Relaxed structures from a DFT study of N on Si's site near the interface of SiO2 on the polar faces of 4H-SiC

They can include metastable forms and reference structures, such as a clean host or a free molecule. Learned potentials proposed many of the starting structures, and made any amorphous part.

A periodic cell (C91H8NO63Si119, charge +2, net moment 1 μB), relaxed in r2SCAN:
282
Lattice="11.0972 0 0 -0.4268 11.089 0 -0.8096 0.6209 25.9901" pbc="T T T"
O 9.669 5.681 0.353
C 4.074 4.562 0.452
C 4.963 1.626 0.633
C 6.021 6.787 0.59
C 3.193 7.605 0.604
C 8.003 1.018 0.734
C 1.92 2.335 0.748
C 7.101 3.898 0.684
C 1.098 5.234 0.738
C 2.339 10.531 0.741
C 10.881 0.081 0.769
C 10.078 2.989 0.783
C 0.177 8.246 0.759
C 5.336 9.816 0.774
C 8.287 8.946 0.881
N 7.312 6.797 1.109
Si 3.647 2.86 1.227
Si 5.714 5.031 1.24
Si 2.837 5.821 1.163
Si 6.631 2.169 1.326
Si 8.82 4.267 1.277
Si -0.106 6.521 1.335
Si 4.858 8.106 1.312
Si 1.921 8.796 1.329
Si 7.029 10.353 1.326
Si 1.495 0.634 1.382
Si 0.673 3.527 1.403
Si 10.043 9.495 1.425
Si 4.055 11.04 1.357
Si 9.678 1.329 1.51
C 7.904 7.776 1.72
C 3.66 2.909 3.145
C 8.793 4.429 3.134
C 5.767 5.134 3.128
C 2.801 5.846 3.101
C 6.631 2.186 3.202
C -0.216 6.574 3.183
C 7.983 7.483 3.173
C 4.934 8.086 3.188
C 1.942 8.809 3.207
C 7.062 10.366 3.206
C 4.069 11.05 3.228
C 1.513 0.681 3.253
C 9.641 1.41 3.327
C 0.663 3.61 3.257
C 10.069 9.563 3.273
Si 8.335 2.67 3.849
Si 5.348 3.413 3.829
Si 2.386 4.132 3.821
Si 7.482 5.656 3.754
Si 4.492 6.357 3.806
Si 1.538 7.076 3.813
Si 6.194 0.475 3.869
Si 3.224 1.195 3.86
Si 0.254 1.904 3.93
Si 10.491 4.856 3.859
Si 9.682 7.865 3.902
Si 6.603 8.659 3.86
Si 3.644 9.322 3.859
Si 0.682 10.053 3.895
Si 8.768 10.785 3.92
C 6.202 0.447 5.745
C 8.333 2.671 5.726
C 5.349 3.409 5.717
C 2.379 4.141 5.718
C 10.477 4.872 5.728
C 7.484 5.64 5.66
C 4.49 6.364 5.699
C 1.519 7.084 5.706
C 6.626 8.592 5.726
C 3.643 9.32 5.742
C 3.221 1.193 5.75
C 0.238 1.913 5.788
C 9.633 7.829 5.755
C 0.664 10.05 5.771
C 8.76 10.778 5.779
Si 8.76 4.396 6.344
Si 5.771 5.14 6.336
Si 1.52 0.69 6.413
Si 9.612 1.427 6.384
Si 6.621 2.17 6.37
Si 3.65 2.913 6.386
Si 0.674 3.648 6.375
Si 2.796 5.859 6.37
Si -0.178 6.591 6.368
Si 7.904 7.351 6.351
Si 4.914 8.083 6.372
Si 1.942 8.811 6.386
Si 10.052 9.559 6.409
Si 7.049 10.31 6.405
Si 4.069 11.047 6.395
C 9.601 1.417 8.246
C 6.613 2.151 8.244
C 0.672 3.651 8.244
C 8.757 4.386 8.216
C 5.763 5.136 8.215
C -0.181 6.6 8.232
C 7.893 7.353 8.217
C 1.509 0.691 8.288
C 3.645 2.907 8.273
C 2.789 5.863 8.26
C 4.917 8.084 8.254
C 1.937 8.812 8.267
C 10.041 9.556 8.277
C 7.041 10.302 8.281
C 4.063 11.039 8.28
Si 10.064 3.132 8.846
Si 7.022 3.882 8.832
Si 9.191 6.134 8.823
Si 7.901 0.942 8.92
Si 4.912 1.673 8.941
Si 1.938 2.423 8.927
Si 4.066 4.63 8.911
Si 1.083 5.366 8.911
Si 6.194 6.851 8.886
Si 3.218 7.584 8.918
Si 0.227 8.32 8.904
Si 8.324 9.067 8.906
Si 5.335 9.803 8.929
Si 2.359 10.541 8.92
Si -0.637 11.291 8.913
C 10.07 3.116 10.703
C 7.006 3.868 10.679
C 9.184 6.137 10.667
C 7.898 0.941 10.823
C 1.929 2.428 10.826
C 4.062 4.628 10.815
C 1.075 5.36 10.813
C 6.189 6.847 10.779
C 3.215 7.584 10.817
C 0.215 8.313 10.787
C 8.316 9.063 10.794
C 5.33 9.8 10.826
C 2.347 10.54 10.801
C -0.648 11.294 10.797
C 4.902 1.667 10.863
Si 8.752 4.374 11.11
Si 1.492 0.693 11.419
Si 5.793 5.11 11.397
Si -0.236 6.578 11.402
Si 7.903 7.316 11.396
Si 1.917 8.815 11.427
Si 10.033 9.561 11.404
Si 9.606 1.445 11.461
Si 6.626 2.182 11.458
Si 3.622 2.918 11.506
Si 0.623 3.639 11.461
Si 2.786 5.86 11.459
Si 4.922 8.076 11.474
Si 7.039 10.298 11.453
Si 4.04 11.014 11.489
C 8.753 4.354 12.832
C 1.49 0.691 13.273
C 5.83 5.094 13.276
C -0.27 6.547 13.299
C 7.916 7.286 13.288
C 1.893 8.809 13.297
C 10.03 9.573 13.27
C 7.032 10.296 13.341
C 9.598 1.466 13.435
C 6.634 2.191 13.387
C 0.578 3.637 13.409
C 2.798 5.87 13.361
C 4.933 8.066 13.415
C 4.029 10.993 13.408
C 3.596 2.932 13.466
Si 7.651 5.452 13.81
Si 8.369 2.894 13.892
Si 10.211 4.807 13.86
Si 4.566 6.309 13.938
Si 1.435 7.085 13.903
Si 9.612 7.829 13.857
Si 0.631 10.057 13.896
Si 8.743 10.791 13.945
Si 6.174 0.445 13.98
Si 3.172 1.159 13.982
Si 0.237 1.886 14.008
Si 5.36 3.425 13.973
Si 2.258 4.206 14.046
Si 6.676 8.54 13.976
Si 3.567 9.226 14.048
C 8.735 4.42 15.158
H 1.271 7.157 15.349
O 9.554 7.959 15.486
O 0.678 10.219 15.541
O 6.02 0.472 15.594
O 2.953 1.037 15.615
O 5.513 3.628 15.606
O 4.786 6.163 15.568
O 7.002 8.573 15.608
O 8.748 10.53 15.577
O 0.424 1.664 15.67
O 1.987 4.484 15.659
O 3.328 8.94 15.663
Si 8.501 9.017 16.146
Si 1.525 0.55 16.243
H 8.716 4.459 16.245
Si 5.171 4.909 16.539
H 10.349 1.72 17.142
Si 2.381 5.123 17.105
O 2.429 6.738 17.108
Si 3.058 8.238 17.121
Si 6.169 0.757 17.164
O 7.384 1.806 17.342
O 3.86 4.552 17.42
O 6.252 5.275 17.679
O 8.769 8.946 17.715
O 4.831 1.433 17.81
O 4.51 8.18 17.816
O 6.059 10.403 17.848
O 1.185 11.49 17.852
O 9.948 1.484 17.991
O 2.051 9.089 18.068
O 1.463 4.566 18.321
Si 8.545 2.128 18.415
O 8.691 3.744 18.585
Si 5.57 9.069 18.631
O 8.934 6.455 18.72
Si 8.378 7.967 18.936
O 6.767 8.06 19.031
Si 1.453 10.303 18.956
Si 4.514 2.22 19.2
Si 5.844 5.039 19.27
O 2.956 2.635 19.366
O 5.463 3.481 19.446
Si 8.657 5.066 19.52
Si 1.803 3.715 19.668
H 4.784 5.93 19.735
O 0.071 9.973 19.734
O 8.076 1.398 19.795
O 4.883 9.576 19.994
O 0.45 2.984 20.2
O 7.182 5.246 20.164
O 2.499 10.641 20.172
O 9.021 8.554 20.291
O 4.921 1.179 20.37
O 9.732 4.854 20.713
Si 4.043 10.755 20.679
Si 10.048 9.658 20.849
O 2.254 4.723 20.9
Si 8.605 1.113 21.282
Si -0.601 3.551 21.305
O 9.214 10.959 21.336
O 9.424 2.439 21.746
O 0.705 6.601 21.965
Si 1.476 5.198 22.238
O -0.387 9.002 22.193
O 4.479 10.608 22.249
O 7.329 0.836 22.274
O 0.305 4.098 22.566
Si 0.007 7.657 22.953
Si 5.607 11.398 23.099
O 2.445 5.455 23.523
O 9.749 7.02 23.713
O 5.253 1.425 23.953
O 1.1 7.929 24.125
O 4.124 3.628 24.155
O 5.04 5.913 24.187
O 3.935 8.153 24.195
O 9.771 1.998 24.307
O 8.746 4.529 24.268
O 2.413 10.103 24.322
O 6.141 10.44 24.309
O -0.011 11.179 24.339
O 2.61 1.565 24.366
O 6.784 8.042 24.412
Si 3.646 5.091 24.534
O 8.682 10.302 24.494
Si 4.08 2.152 24.741
Si 5.288 7.417 24.696
Si 2.451 8.55 24.743
Si 9.599 5.825 24.775
Si 7.305 9.535 24.93
Si 1.5 11.292 24.884
Si 9.634 11.591 24.903
Si 8.818 3.072 25.06
O 7.474 2.091 25.333
O 0.022 5.555 25.308
H 1.022 2.981 25.644
H 6.261 4.448 25.582
H -0.627 8.916 25.656
H 4.511 10.471 25.673

A periodic cell (C91H8NO63Si119, charge -2, net moment 1 μB), relaxed in r2SCAN:
282
Lattice="11.0972 0 0 -0.4268 11.089 0 -0.8096 0.6209 25.9901" pbc="T T T"
C 4.037 4.681 0.514
C 3.171 7.649 0.644
C 7.935 1.063 0.738
C 4.902 1.656 0.675
C 0.933 5.314 0.657
C 10.784 0.171 0.804
C 1.84 2.413 0.778
C 9.93 3.188 0.826
C 6.983 3.922 0.818
C 6.316 6.928 0.843
C 0.155 8.392 0.779
C 8.218 8.839 0.828
C 5.276 9.844 0.804
C 2.285 10.591 0.767
Si 10.596 6.633 0.946
N 8.807 6.235 1.144
Si 3.59 2.93 1.249
Si 2.692 5.889 1.174
Si 5.721 5.176 1.343
Si 7.016 10.293 1.296
Si 1.419 0.692 1.401
Si 6.567 2.198 1.372
Si 0.556 3.64 1.386
Si 8.622 4.506 1.445
Si 4.893 8.109 1.37
Si 1.861 8.841 1.355
Si 9.936 9.516 1.418
Si 4 11.066 1.382
Si 9.58 1.455 1.515
C 7.8 7.301 1.484
C 2.709 5.872 3.121
C -0.284 6.599 3.147
C 7.792 7.375 3.109
C 3.58 2.927 3.174
C 5.677 5.139 3.225
C 4.831 8.108 3.24
C 1.865 8.834 3.234
C 6.994 10.35 3.204
C 1.429 0.698 3.275
C 9.557 1.429 3.345
C 6.553 2.179 3.254
C 0.575 3.646 3.262
C 8.674 4.381 3.3
C 9.962 9.559 3.279
C 3.994 11.062 3.256
Si 2.293 4.16 3.819
Si 10.402 4.916 3.846
Si 7.393 5.648 3.845
Si 4.395 6.373 3.832
Si 1.399 7.085 3.789
Si 9.543 7.802 3.806
Si 6.551 8.604 3.827
Si 6.13 0.459 3.871
Si 3.144 1.208 3.865
Si 0.169 1.936 3.923
Si 8.256 2.67 3.91
Si 5.268 3.414 3.856
Si 3.558 9.331 3.874
Si 0.579 10.051 3.883
Si 8.689 10.785 3.905
C 2.304 4.151 5.733
C 7.399 5.639 5.74
C 4.409 6.371 5.735
C 1.441 7.097 5.718
C 9.533 7.826 5.729
C 6.556 8.59 5.732
C 6.131 0.443 5.763
C 3.147 1.199 5.767
C 0.161 1.926 5.799
C 8.255 2.658 5.787
C 5.275 3.406 5.755
C 10.404 4.88 5.75
C 3.567 9.328 5.766
C 0.584 10.055 5.777
C 8.685 10.786 5.784
Si 1.442 0.694 6.406
Si 9.54 1.424 6.396
Si 6.549 2.163 6.391
Si 3.573 2.921 6.391
Si 0.596 3.663 6.376
Si 8.692 4.396 6.36
Si 5.692 5.143 6.363
Si 2.711 5.876 6.371
Si -0.262 6.605 6.35
Si 7.831 7.357 6.36
Si 4.848 8.093 6.372
Si 1.865 8.813 6.379
Si 9.968 9.547 6.381
Si 6.978 10.303 6.397
Si 3.999 11.049 6.395
C 8.697 4.386 8.244
C 5.696 5.138 8.249
C -0.249 6.609 8.24
C 7.832 7.358 8.241
C 1.447 0.694 8.295
C 9.545 1.418 8.269
C 6.548 2.152 8.273
C 3.579 2.913 8.29
C 0.608 3.655 8.26
C 2.722 5.869 8.276
C 4.856 8.089 8.27
C 1.874 8.818 8.276
C 9.977 9.556 8.273
C 6.982 10.304 8.29
C 4.002 11.045 8.292
Si 6.966 3.885 8.849
Si 9.131 6.135 8.835
Si 7.843 0.942 8.927
Si 4.849 1.676 8.947
Si 1.876 2.427 8.928
Si 10.003 3.138 8.862
Si 4 4.637 8.918
Si 1.017 5.374 8.911
Si 6.136 6.857 8.895
Si 3.156 7.59 8.916
Si 0.165 8.325 8.9
Si 8.267 9.071 8.906
Si 5.278 9.808 8.926
Si 2.299 10.545 8.919
Si -0.696 11.286 8.91
C 10.02 3.123 10.727
C 6.965 3.873 10.704
C 9.135 6.135 10.688
C 7.854 0.946 10.839
C 1.883 2.432 10.832
C 4.01 4.635 10.823
C 1.023 5.366 10.825
C 6.143 6.852 10.794
C 3.167 7.59 10.827
C 0.171 8.318 10.791
C 8.271 9.071 10.798
C 5.286 9.806 10.834
C 2.302 10.545 10.811
C -0.692 11.292 10.8
C 4.855 1.669 10.87
Si 8.706 4.378 11.148
Si 1.446 0.698 11.415
Si 5.747 5.108 11.405
Si -0.29 6.585 11.41
Si 7.866 7.32 11.402
Si 1.871 8.82 11.426
Si 9.99 9.562 11.403
Si 7.001 10.301 11.447
Si 9.57 1.451 11.468
Si 6.578 2.192 11.467
Si 3.58 2.923 11.501
Si 0.573 3.64 11.471
Si 2.736 5.864 11.457
Si 4.878 8.079 11.469
Si 3.997 11.019 11.484
C 8.713 4.358 12.878
C 1.46 0.69 13.278
C 5.788 5.093 13.282
C -0.307 6.553 13.307
C 7.883 7.292 13.293
C 1.859 8.809 13.308
C 9.998 9.58 13.278
C 7.005 10.293 13.339
C 9.569 1.467 13.441
C 6.595 2.191 13.398
C 0.545 3.64 13.422
C 2.759 5.874 13.369
C 4.899 8.068 13.418
C 4.003 10.994 13.413
C 3.559 2.935 13.464
Si 9.577 7.832 13.842
Si 8.335 2.885 13.941
Si 10.182 4.814 13.905
Si 7.605 5.466 13.86
Si 4.532 6.309 13.931
Si 1.393 7.083 13.908
Si 0.6 10.059 13.894
Si 8.713 10.797 13.945
Si 6.157 0.442 13.969
Si 3.145 1.164 13.963
Si 0.207 1.888 13.997
Si 5.324 3.425 13.957
Si 2.229 4.204 14.044
Si 6.647 8.537 13.973
Si 3.541 9.227 14.04
C 8.705 4.423 15.203
H 1.241 7.152 15.358
O 9.527 7.96 15.482
O 0.667 10.221 15.548
O 6.069 0.414 15.592
O 2.951 1.046 15.601
O 5.474 3.626 15.604
O 4.751 6.174 15.572
O 6.971 8.576 15.614
O 8.719 10.528 15.584
O 0.415 1.665 15.672
O 2.022 4.47 15.675
O 3.329 8.946 15.67
Si 8.474 9.011 16.137
Si 1.527 0.557 16.225
H 8.691 4.462 16.29
Si 5.183 4.925 16.521
H 10.379 1.698 17.1
Si 2.407 5.131 17.105
O 2.425 6.749 17.121
Si 3.087 8.236 17.12
Si 6.236 0.699 17.151
O 7.446 1.74 17.373
O 3.893 4.594 17.447
O 6.287 5.279 17.651
O 8.75 8.935 17.709
O 4.89 1.384 17.752
O 4.549 8.146 17.803
O 1.242 11.505 17.829
O 6.102 10.358 17.872
O 10.018 1.479 17.974
O 2.118 9.107 18.087
O 1.509 4.552 18.325
Si 8.616 2.106 18.422
O 8.73 3.73 18.53
O 8.964 6.451 18.717
Si 5.591 9.03 18.65
Si 8.409 7.963 18.947
Si 1.505 10.336 18.945
Si 4.578 2.172 19.133
O 6.795 8.037 19.078
O 3.009 2.533 19.221
Si 5.897 5.01 19.241
O 5.502 3.451 19.381
Si 8.719 5.037 19.489
Si 1.919 3.644 19.618
O 0.082 10.035 19.64
H 4.856 5.901 19.74
O 8.197 1.418 19.833
O 4.865 9.536 19.99
O 7.24 5.187 20.134
O 0.562 2.948 20.168
O 2.531 10.669 20.182
O 4.999 1.151 20.307
O 9.091 8.567 20.271
O 9.828 4.811 20.633
Si 4.088 10.753 20.693
O 2.545 4.549 20.834
Si -0.956 9.662 20.823
Si 8.712 1.127 21.336
Si -0.457 3.566 21.284
O 9.289 10.933 21.362
O 1.321 6.696 21.632
O 9.599 2.43 21.756
O -0.11 8.973 22.023
Si 1.785 5.207 22.113
O 4.564 10.647 22.238
O 7.396 0.893 22.281
O 0.515 4.205 22.431
Si 0.401 7.578 22.647
O -0.839 6.579 22.948
Si 5.664 11.457 23.141
O 2.642 5.445 23.457
O 5.237 1.483 23.914
O 1.306 7.849 23.969
O 8.845 4.622 24.164
O 4.217 3.697 24.277
O 6.813 8.133 24.344
O 2.333 10.125 24.339
O 6.183 10.524 24.341
O 2.639 1.6 24.37
O 9.731 2.136 24.378
Si 9.869 5.926 24.376
O 5.1 6.023 24.398
O 4.051 8.263 24.407
O -0.038 11.348 24.354
O 8.686 10.426 24.457
Si 3.718 5.169 24.643
Si 4.096 2.196 24.793
Si 2.5 8.579 24.795
Si 10.021 0.628 24.947
Si 5.422 7.519 24.944
Si 7.361 9.574 24.941
Si 1.473 11.353 24.919
Si 8.766 3.256 25.089
O 0.111 5.443 25.23
O 9.402 7.182 25.226
O 7.417 2.225 25.334
H 0.954 3.046 25.673
H 6.222 4.545 25.717
H -0.647 9.151 25.683
H 4.442 10.461 25.702

A periodic cell (C91H8NO63Si119, charge -2, net moment 1 μB), relaxed in r2SCAN:
282
Lattice="11.0972 0 0 -0.4268 11.089 0 -0.8096 0.6209 25.9901" pbc="T T T"
C 4.06 4.665 0.518
C 4.929 1.642 0.641
N 8.32 9.332 0.616
C 7.952 1.084 0.746
C 3.201 7.637 0.65
C 2.32 10.569 0.745
C 10.868 0.152 0.754
C 1.887 2.415 0.757
C 10.005 3.074 0.797
C 7.011 3.876 0.775
C 0.906 5.349 0.752
C 6.343 6.86 0.826
C 0.128 8.306 0.786
C 5.341 9.822 0.78
C 9.017 6.11 0.956
Si 3.63 2.927 1.229
Si 2.737 5.87 1.179
Si 1.881 8.823 1.335
Si 9.938 9.545 1.333
Si 7.06 10.371 1.252
Si 1.467 0.688 1.372
Si 6.583 2.189 1.361
Si 0.588 3.603 1.387
Si 8.687 4.33 1.421
Si 5.805 5.159 1.352
Si 4.963 8.076 1.357
Si 4.045 11.042 1.352
Si 9.635 1.394 1.493
Si 10.771 6.618 1.464
C 7.702 6.658 1.641
C 2.737 5.848 3.128
C 7.854 7.285 3.099
C 6.583 2.15 3.243
C 3.612 2.897 3.16
C 5.694 5.095 3.228
C 4.878 8.072 3.223
C 1.893 8.807 3.22
C 9.977 9.526 3.213
C 7.037 10.316 3.158
C 4.029 11.035 3.229
C 1.464 0.672 3.25
C 9.598 1.388 3.328
C 0.614 3.614 3.263
C 8.735 4.326 3.281
C -0.237 6.578 3.3
Si 6.169 0.422 3.845
Si 3.179 1.178 3.846
Si 2.335 4.128 3.819
Si 7.427 5.596 3.768
Si 4.44 6.335 3.826
Si 1.479 7.073 3.844
Si 9.529 7.801 3.828
Si 6.619 8.549 3.776
Si 0.204 1.899 3.913
Si 8.292 2.626 3.897
Si 5.296 3.384 3.852
Si 10.429 4.84 3.892
Si 3.603 9.304 3.851
Si 0.601 10.025 3.852
Si 8.718 10.751 3.88
C 6.165 0.404 5.741
C 2.336 4.121 5.733
C 7.433 5.579 5.724
C 4.444 6.338 5.73
C 1.482 7.071 5.74
C 9.558 7.8 5.731
C 6.595 8.549 5.699
C 3.599 9.298 5.747
C 3.177 1.166 5.752
C 0.193 1.894 5.79
C 8.288 2.619 5.775
C 5.303 3.367 5.75
C 10.433 4.843 5.769
C 0.606 10.023 5.753
C 8.717 10.751 5.763
Si 7.851 7.303 6.342
Si 1.472 0.662 6.392
Si 9.57 1.389 6.384
Si 6.579 2.126 6.377
Si 3.605 2.887 6.385
Si 0.63 3.627 6.38
Si 8.709 4.359 6.361
Si 5.733 5.105 6.351
Si 2.753 5.842 6.377
Si -0.234 6.577 6.353
Si 4.885 8.061 6.352
Si 1.898 8.794 6.375
Si 9.994 9.519 6.376
Si 7.011 10.261 6.375
Si 4.032 11.018 6.378
C 8.724 4.353 8.245
C 5.721 5.107 8.244
C -0.224 6.582 8.238
C 7.856 7.326 8.23
C 1.474 0.665 8.284
C 9.572 1.388 8.259
C 6.576 2.121 8.262
C 3.605 2.883 8.284
C 0.636 3.625 8.26
C 2.751 5.841 8.277
C 4.884 8.063 8.256
C 1.901 8.796 8.269
C 10.003 9.53 8.266
C 7.009 10.273 8.273
C 4.03 11.018 8.278
Si 6.991 3.857 8.844
Si 9.153 6.107 8.83
Si 7.869 0.912 8.915
Si 4.876 1.648 8.938
Si 1.903 2.398 8.923
Si 10.028 3.109 8.858
Si 4.028 4.608 8.915
Si 1.044 5.347 8.908
Si 6.16 6.827 8.886
Si 3.185 7.566 8.908
Si 0.191 8.3 8.894
Si 8.29 9.041 8.895
Si 5.305 9.781 8.914
Si 2.327 10.521 8.911
Si -0.669 11.259 8.902
C 10.042 3.1 10.723
C 6.986 3.85 10.699
C 9.156 6.114 10.683
C 7.875 0.923 10.829
C 1.905 2.408 10.827
C 4.031 4.611 10.821
C 1.045 5.344 10.822
C 6.164 6.829 10.788
C 3.189 7.569 10.82
C 0.192 8.297 10.785
C 8.291 9.049 10.791
C 5.307 9.784 10.825
C 2.325 10.524 10.803
C -0.669 11.27 10.792
C 4.877 1.647 10.863
Si 8.726 4.356 11.142
Si 1.468 0.676 11.409
Si 5.768 5.086 11.401
Si -0.27 6.564 11.406
Si 7.885 7.3 11.398
Si 1.892 8.799 11.418
Si 10.01 9.54 11.395
Si 7.019 10.281 11.441
Si 9.59 1.429 11.458
Si 6.599 2.171 11.461
Si 3.601 2.901 11.498
Si 0.595 3.619 11.466
Si 2.757 5.842 11.452
Si 4.9 8.059 11.463
Si 4.019 10.999 11.477
C 8.73 4.342 12.873
C 1.478 0.673 13.272
C 5.806 5.078 13.278
C -0.29 6.538 13.304
C 7.9 7.278 13.29
C 1.876 8.794 13.301
C 10.014 9.564 13.271
C 7.018 10.281 13.338
C 9.587 1.452 13.428
C 6.613 2.177 13.391
C 0.564 3.624 13.416
C 2.776 5.858 13.365
C 4.916 8.053 13.414
C 4.02 10.979 13.407
C 3.576 2.918 13.465
Si 9.593 7.818 13.841
Si 8.354 2.869 13.934
Si 10.199 4.798 13.898
Si 7.623 5.451 13.856
Si 4.549 6.295 13.927
Si 1.411 7.069 13.902
Si 0.615 10.044 13.889
Si 8.73 10.785 13.933
Si 6.169 0.434 13.971
Si 3.161 1.147 13.961
Si 0.223 1.873 13.985
Si 5.342 3.412 13.953
Si 2.244 4.191 14.045
Si 6.663 8.525 13.971
Si 3.556 9.215 14.032
C 8.726 4.407 15.197
H 1.26 7.141 15.352
O 9.54 7.955 15.482
O 0.674 10.209 15.544
O 6.048 0.444 15.596
O 2.96 1.026 15.6
O 5.489 3.617 15.601
O 4.76 6.162 15.568
O 6.986 8.576 15.613
O 8.737 10.528 15.572
O 0.426 1.657 15.66
O 2.025 4.469 15.677
O 3.332 8.948 15.661
Si 8.491 9.014 16.13
Si 1.531 0.547 16.221
H 8.713 4.45 16.284
Si 5.189 4.913 16.518
H 10.377 1.748 17.053
Si 2.415 5.135 17.105
O 2.45 6.753 17.118
Si 3.089 8.249 17.115
Si 6.208 0.768 17.151
O 7.424 1.812 17.343
O 3.896 4.578 17.442
O 6.285 5.282 17.651
O 8.765 8.968 17.704
O 4.868 1.469 17.761
O 4.551 8.188 17.797
O 1.23 11.508 17.829
O 10.008 1.549 17.928
O 6.073 10.429 17.882
O 2.106 9.11 18.081
O 1.512 4.594 18.34
Si 8.606 2.168 18.386
O 8.735 3.787 18.552
Si 5.584 9.081 18.643
O 8.962 6.498 18.723
Si 8.405 8.008 18.946
Si 1.493 10.336 18.945
O 6.792 8.088 19.056
Si 4.557 2.231 19.162
Si 5.887 5.05 19.244
O 2.999 2.627 19.324
O 5.5 3.494 19.428
Si 8.708 5.094 19.509
Si 1.885 3.736 19.677
H 4.837 5.947 19.715
O 0.084 10.027 19.667
O 8.18 1.454 19.777
O 4.859 9.56 19.993
O 7.225 5.253 20.14
O 0.527 3.028 20.211
O 2.522 10.685 20.174
O 4.982 1.175 20.302
O 9.064 8.61 20.282
O 9.798 4.893 20.68
Si 4.074 10.777 20.686
Si -0.986 9.707 20.838
O 2.419 4.699 20.898
Si 8.68 1.18 21.283
Si -0.51 3.625 21.322
O 9.273 11.007 21.316
O 9.525 2.494 21.731
O 0.984 6.697 21.81
O -0.216 9.05 22.1
O 7.357 0.947 22.201
Si 1.65 5.273 22.22
O 4.541 10.68 22.235
O 0.424 4.217 22.528
Si 0.174 7.667 22.828
Si 5.632 11.561 23.079
O 9.899 6.909 23.295
O 2.572 5.555 23.516
O 5.218 1.629 23.789
O 1.188 7.932 24.067
O 4.128 3.75 24.238
O 8.761 4.551 24.152
O 9.75 2.101 24.315
O 2.394 10.127 24.329
O 8.741 10.423 24.325
O 6.178 10.735 24.335
O 0.014 11.315 24.312
O 2.646 1.603 24.351
O 5.12 6.051 24.366
O 4.018 8.226 24.4
O 6.726 8.352 24.352
Si 3.713 5.231 24.649
Si 9.474 5.988 24.563
Si 4.088 2.247 24.752
Si 2.487 8.58 24.807
Si 10.073 0.606 24.885
Si 5.429 7.552 24.948
Si 7.344 9.778 24.894
Si 1.514 11.343 24.897
Si 8.778 3.182 25.071
O 7.438 2.179 25.33
O -0.178 5.746 25.311
O 8.44 6.875 25.468
H 0.992 3.047 25.652
H 6.227 4.464 25.674
H -0.681 8.849 25.683
H 4.475 10.439 25.68
